| Crystal | Functional | Remark | Thermodynamic energy threshold E<sub>thr</sub> at 0 K [eV] |
|---|---|---|---|
| gas-phase dissociative ionization e⁻ + Ta(NtBu)(NEtMe) → Ta(NtBu) + NEtMe⁺ (rearranged) + 2 e⁻ | ωB97M-V//ωB97X-D3(BJ) | not checked against measurements | 8.85 |
| the gas-phase ion-pair formation e⁻ + Ti(OiPr)3 → Ti(OiPr)2⁺ + OiPr⁻ + e⁻ | ωB97M-V//ωB97X-D3(BJ) | not checked against measurements | 9.08 |
| formation of the loosely bound complex NCl<sub>2</sub>⁻ and a free Cl atom by DEA to NCl<sub>3</sub> in the gas phase | CCSD(T)//ωB97X-D3(BJ) | not checked against measurements | -0.66 |
| gas-phase electron-impact dissociative ionization TiCl(OH) + e⁻ → OH⁺ + TiCl + 2e⁻ | r2SCAN-D4//ωB97X-D3(BJ) | not checked against measurements | 18.17 |